1. Ge$_{4}$SeS$_{3}$ (No. 2), As at an interstitial site, an ordered alloy: HSE minimum As–Ge interatomic distance in charge state +3 2.44 Å, minimum As–S interatomic distance in charge state +1 2.16 Å, minimum As–S interatomic distance in charge state -1 2.17 Å